{"compound": "rhombohedral Ga4HgSb4Te", "space_group": "R3m, no. 160", "system": "-2% uniaxial strain parallel to [11-20]", "method": "PET-OMat-S (machine-learned potential)", "energy difference ΔE with respect to the unstrained lattice [meV per atom]": 2.612, "axial stress under uniaxial loading (tensile positive) [GPa]": -1.324}
{"compound": "wurtzite boron monophosphide", "system": "-0.8% uniaxial strain parallel to [11-20]", "method": "DFT-LDA", "energy difference ΔE with respect to the unstrained lattice [meV per atom]": 1.023, "axial stress under uniaxial loading (tensile positive) [GPa]": -3.400}
{"compound": "zinc-blende CdS", "space_group": "F-43m", "system": "+4.5% shear strain between [110] and [001]", "method": "PET-MAD-S 1.6 (machine-learned potential)", "energy difference ΔE with respect to the unstrained lattice [meV per atom]": 3.860, "τ [GPa]": 1.083}
{"compound": "tetragonal ZnAg2", "space_group": "I4/mmm, no. 139", "system": "(100) biaxial strain, ε = -1.2%", "method": "r²SCAN", "remark": "doubtful", "energy difference ΔE with respect to the unstrained lattice [meV per atom]": 1.767}
{"compound": "beta-cristobalite silicon(IV) oxide", "space_group": "I-42d, no. 122", "system": "shear strain of +3% between the [110] and [001] directions", "method": "TPSS", "energy difference ΔE with respect to the unstrained lattice [meV per atom]": 1.140, "τ [GPa]": 0.855}
{"compound": "SnSi5", "space_group": "P3m1", "system": "+3% biaxial strain in the (0001) plane, other dimensions held", "method": "optB88-vdW", "energy difference ΔE with respect to the unstrained lattice [meV per atom]": 21.82, "mean in-plane stress σ∥ (positive = tensile) [GPa]": 4.813}
{"compound": "tetragonal Ga2InP3", "space_group": "I-4m2, no. 119", "system": "(001) biaxial strain, ε = -1.2%", "method": "GGA-PBEsol", "energy difference ΔE with respect to the unstrained lattice [meV per atom]": 2.511, "mean in-plane stress σ∥ (positive = tensile) [GPa]": -1.492}
{"compound": "triclinic ZnK3F6", "space_group": "P-1, no. 2", "system": "(001) biaxial strain, ε = +1.5%", "method": "r²SCAN", "energy difference ΔE with respect to the unstrained lattice [meV per atom]": 0.529, "mean in-plane stress σ∥ (positive = tensile) [GPa]": 0.334}
{"compound": "orthorhombic BeHF", "space_group": "I2_12_12_1, no. 24", "system": "-3% (100) biaxial strain, out-of-plane dimension fixed", "method": "rVV10", "energy difference ΔE with respect to the unstrained lattice [meV per atom]": 5.223, "mean in-plane stress σ∥ (positive = tensile) [GPa]": -2.296}
{"compound": "tetragonal LiNaTeO4", "space_group": "I-4, no. 82", "system": "+2.4% uniaxial strain parallel to [110]", "method": "GGA-PBEsol", "energy difference ΔE with respect to the unstrained lattice [meV per atom]": 0.622, "axial stress under uniaxial loading (tensile positive) [GPa]": 0.520}
{"compound": "zincblende cadmium(II) telluride", "system": "+3% uniaxial strain parallel to [110]", "method": "Stillinger-Weber (force field)", "energy difference ΔE with respect to the unstrained lattice [meV per atom]": 4.948, "axial stress under uniaxial loading (tensile positive) [GPa]": 1.552}
{"compound": "FeSi-type ruthenium monosilicide", "system": "+1.5% uniaxial strain parallel to [001]", "method": "CHGNet 0.3.0 (machine-learned potential)", "energy difference ΔE with respect to the unstrained lattice [meV per atom]": -8.624, "axial stress under uniaxial loading (tensile positive) [GPa]": 0.256}
{"compound": "tetragonal Mg2CaH6", "space_group": "P4/mmm, no. 123", "system": "(110) biaxial strain, ε = +2.4%", "method": "GGA-PBEsol", "energy difference ΔE with respect to the unstrained lattice [meV per atom]": 4.273, "mean in-plane stress σ∥ (positive = tensile) [GPa]": 2.378}
{"compound": "rhombohedral BaSiO3 (barium metasilicate)", "space_group": "R-3m, no. 166", "system": "(11-20) biaxial strain, ε = -1.2%", "method": "rigid-ion Morse (force field)", "energy difference ΔE with respect to the unstrained lattice [meV per atom]": 3.499, "mean in-plane stress σ∥ (positive = tensile) [GPa]": -3.847}
{"compound": "perovskite potassium zinc trifluoride", "system": "(001) biaxial strain, ε = +1.5%", "method": "GGA-PBEsol", "energy difference ΔE with respect to the unstrained lattice [meV per atom]": 2.031, "mean in-plane stress σ∥ (positive = tensile) [GPa]": 2.074}
{"compound": "cubic Cu3AsS4", "space_group": "P-43m, no. 215", "system": "+3% (111) biaxial strain, out-of-plane dimension fixed", "method": "HSE", "energy difference ΔE with respect to the unstrained lattice [meV per atom]": 16.89, "mean in-plane stress σ∥ (positive = tensile) [GPa]": 4.511}
{"compound": "rhombohedral SrPbF6 (strontium hexafluoroplumbate(IV))", "space_group": "R-3, no. 148", "system": "shear strain of +6.75% between the [1-100] and [11-20] directions", "method": "GGA-PBEsol", "energy difference ΔE with respect to the unstrained lattice [meV per atom]": 2.704}
{"compound": "GaIn4P2As3", "space_group": "Imm2", "system": "+3% biaxial strain in the (001) plane, other dimensions held", "method": "GGA-PBEsol", "energy difference ΔE with respect to the unstrained lattice [meV per atom]": 18.38, "mean in-plane stress σ∥ (positive = tensile) [GPa]": 3.555}
{"compound": "tetragonal Sn2AgMgSr", "space_group": "I-4m2, no. 119", "system": "-3% uniaxial strain parallel to [001]", "method": "OFR2", "remark": "doubtful", "energy difference ΔE with respect to the unstrained lattice [meV per atom]": 6.633}
{"compound": "tetragonal AuCl (aurous chloride)", "space_group": "I4_1/amd, no. 141", "system": "(001) biaxial strain, ε = -1.5%", "method": "MACE-MPA-0 (machine-learned potential)", "energy difference ΔE with respect to the unstrained lattice [meV per atom]": 0.692, "mean in-plane stress σ∥ (positive = tensile) [GPa]": -0.252}
{"compound": "tetragonal GaSc2N3", "space_group": "I4/mmm, no. 139", "system": "(001) biaxial strain, ε = -1%", "method": "r²SCAN", "energy difference ΔE with respect to the unstrained lattice [meV per atom]": 2.659, "mean in-plane stress σ∥ (positive = tensile) [GPa]": -4.044}
{"compound": "monoclinic PdCsBr3", "space_group": "C2/m, no. 12", "system": "+4.5% (100) biaxial strain, out-of-plane dimension fixed", "method": "r²SCAN", "energy difference ΔE with respect to the unstrained lattice [meV per atom]": 8.178, "mean in-plane stress σ∥ (positive = tensile) [GPa]": 0.665}
{"compound": "triclinic BeNa2GeSe3S", "space_group": "P1, no. 1", "system": "(001) biaxial strain, ε = -0.75%", "method": "GGA-PBEsol", "energy difference ΔE with respect to the unstrained lattice [meV per atom]": 0.587, "mean in-plane stress σ∥ (positive = tensile) [GPa]": -0.546}
{"compound": "cadmium germanium diphosphide chalcopyrite", "system": "(001) biaxial strain, ε = -1%", "method": "r²SCAN", "energy difference ΔE with respect to the unstrained lattice [meV per atom]": 1.428, "mean in-plane stress σ∥ (positive = tensile) [GPa]": -1.032}